First-principles data

We ran G0W0 from r2SCAN + r2SCAN relaxation energies on B at the O position in alpha-Ga₂O₃ (remark: an unsure finite-size correction; the host's gap may be too narrow; the carriers probably lie mostly on the host's atoms; not converged with the cell's size; not checked against measurements) and found that its trap level E_t − E_v (+5/+3) is 2.10 eV.
We ran scalar-relativistic ωB97M-V on a single gas-phase pair of neutral Se and Mo atoms (pair energy minus the sum of the isolated-atom energies, lowest state found) (remark: not checked against measurements) and found that its two-body interaction energy at 1.3 Å separation is 45.68 eV, its two-body interaction energy at 1.4 Å separation is 28.37 eV, its two-body interaction energy at 1.5 Å separation is 16.72 eV, its two-body interaction energy at 1.6 Å separation is 9.117 eV, its two-body interaction energy at 1.8 Å separation is 1.114 eV and its two-body interaction energy at 2 Å separation is -1.940 eV.
We ran r2SCAN with half a core hole on an O atom (of a hydroxyl; neighbours In at 2.16 Å (which has 5 O), In at 2.22 Å (6 O); H at 0.980 Å; 0.98 Å from the defect) at interstitial H (charge +1; as a hydroxyl; nearest metals Zn at 2.5 Å, In at 2.6 Å, In at 2.7 Å, In at 2.9 Å and In at 3.2 Å) in amorphous phase of In-Ga-Zn-O with 2:1:1 cation stoichiometry (1 eV smearing, energy calibration from the experimental ZnO peak position) (remark: such values missed their lab check; a learned potential made the glass) and found that its oxygen K-edge photoabsorption onset (defined by σ reaching 0.25 Mb) is 533.05 eV, its absorption-weighted mean photon energy ⟨E⟩ at the O K edge from 528 to 548 eV is 539.51 eV, its photon energy of the 1st of 3 absorption maxima at the oxygen K edge is 534.9 eV, its absorption peak position E_peak at the O K edge (peak 2 of 3) is 537.8 eV and its O K-edge XANES peak position (peak 3 of 3) is 541.0 eV.
We ran ωB97M-V//ωB97X-D3(BJ) on gas-phase H⁻ elimination from CH₂BrI⁻ (a complex of weakly interacting fragments) to form CHBrI (remark: not checked against measurements) and found that its fragmentation energy at 0 K is 4.48 eV.